Calculated properties

formula & space group & case & theory & lowest optical-branch frequency at the BZ center (negative for an imaginary mode) [cm^-1] \\
\hline
beta-MoGe$_{2}$ & - & - & HSE12 & 191.3 \\
V$_{4}$Ni & C2/m & - & r2SCAN meta-GGA & 132.3 \\
TaSnSSe$_{3}$ & P3m1 & +4.5% shear strain between [11-20] and [1-100] & rVV10 & 21.68 \\
LaScO$_{2}$Te & I4mm & - & PET-OMat-S (machine-learned potential) & 76.82 \\